When interstitial H near the interface of SiO2 on Si0.5Ge0.5(001) strained to Si (0.6 Å into the amorphous SiO2 from interface 1, bonded to 2 Si at charge +1, bonded to 1 Si at charge -1, Fermi level at the VBM of Si0.5Ge0.5, against H2 molecules) is calculated with DFT (r2SCAN) (remark: one site in one model; not checked against measurements), the formation energy (charge +1) is 1.29 eV.
When the removal of one surface atom as SiI4(g) on rearranged form of bare C54-TiSi2(001), after adsorbing 7.7 I per nm² (1.57 nm² cell) is calculated with RPBE//r2SCAN+rVV10 (remark: not checked against measurements; a rebuilt layer, which a real surface needn't reach; an upper bound), the removal energy (at the easiest site found, with any ligands taken from the surface) is -0.54 eV.
We ran r2SCAN+rVV10 on Si(111), with one F on each top Si atom (remark: an idealized termination; a thin slab's edges, which may be those of its other face) and found that its valence band maximum relative to the vacuum level is -6.69 eV.
We ran DFT-PBEsol on Hf-segregated Mo(110)/TiN(001) coincidence interface (one solute atom per 0.84 nm², matched at 12:10 surface cells, rotated by 26.2°, TiN strained by -1.9% and -4.1%) (remark: the same calculation in r2SCAN missed its lab check; an idealized interface, with no sites tried inside the TiN; the fracture surfaces are metastable) and found that its Rice-Wang change in the work of separation per solute atom (negative if embrittling) (solute on the Mo fracture surface) is -0.34 eV.
We ran HSE06 ΔSCF on r2SCAN+rVV10 geometries on a surface O atom (bonded to H and Hf, and to Zr of the adsorbate; 0.4 Å above the adsorbate-free surface's top heavy atom) beside reacted Zr(NMe2)4 (turned into C8H26N4Zr (with H2 from the slab, on O)) on hydroxylated (001) face of monoclinic-phase HfO<sub>2</sub> bearing 7.6 bridging OH groups per square nanometer (coverage 0.95 per nm²) (remark: its lab check passed, but had no case like this; other products may be lower) and found that its core-level O 1s binding energy (from the vacuum level of the adsorbate-free surface, calibrated to one measured line) is 536.74 eV and its core-level O 1s binding-energy shift (relative to the substrate's own line) is 1.43 eV.
When the reaction Ge-Se + HBr → Ge-Br + H-Se of one molecule with one Ge-Se bond in amorphous-phase GeSe<sub>2</sub> (at one 2.44 Å bond picked for a low product, with the attacked Ge bonded to 2 Se, and the leaving Se to 2 Ge at an angle of 94° to the bond) is calculated with r2SCAN+rVV10 (remark: a learned potential made the glass), the zero-point correction to the energy of the molecule beside the bond before it reacts (relative to the free gas and the empty glass) is 0.02 eV and the zero-point correction to the reaction energy (from the free gas and the empty glass) is 0.06 eV.
When the Rh<sub>Hf</sub> defect in HZO (HfZrO<sub>4</sub>) (Pc, No. 7) (net spin 2 μB at charge +1 and 1 μB at charge 0) is calculated with DFT (r2SCAN), the mass-weighted displacement ΔQ between the charge states (+1/0) is 2.33 amu^½ Å and the largest displacement of an atom between the charge states (+1/0) is 0.19 Å.
When the Pd<sub>Bi</sub> defect in BiSbTe<sub>3</sub> (P2/m, No. 10) (an ordered alloy) is calculated with r2SCAN+rVV10, the distance from the Pd atom to its nearest neighbour, Te (charge 0) is 2.73 Å, the displacement of the Pd atom from the lattice site (charge 0) is 0.28 Å, the distance from the Pd atom to its nearest neighbour, Te (charge -1) is 2.70 Å, the displacement of the Pd atom from the lattice site (charge -1) is 0.24 Å, the distance from the Pd atom to its nearest neighbour, Te (charge -3) is 2.61 Å and the displacement of the Pd atom from the lattice site (charge -3) is 1.71 Å.